{"compound": "AlGaRu4Sc2", "space_group": "P4/mmm, No. 123", "system": "tin replacing gallium (Sn_Ga), substitution level 1/4", "method": "HSE03", "density of states N(E) averaged over approximately EF ± 0.4 eV [states/eV per atom]": 0.782}
{"compound": "Sc4Ag2InAl", "space_group": "R-3m", "system": "neutral Sc vacancy (next to 4 Ag, 1 Al, 3 In and 6 Sc), 32-atom cell", "method": "HSE06", "density of states N(E) averaged over approximately EF ± 0.4 eV [states/eV per atom]": 0.501}
{"compound": "IrBa", "space_group": "R-3m, No. 166", "method": "r2SCAN+rVV10", "density of states N(E) averaged over approximately EF ± 0.4 eV [states/eV per atom]": 0.791, "largest single-site spin moment (m_max) [Bohr magnetons]": 0.533}
{"compound": "Nb4Ta3C2N5", "space_group": "P3m1, No. 156", "system": "sulfur replacing nitrogen (S_N) (site 1 of 5), dopant: S, 20%", "method": "r2SCAN", "density of states N(E) averaged over approximately EF ± 0.4 eV [states/eV per atom]": 0.342}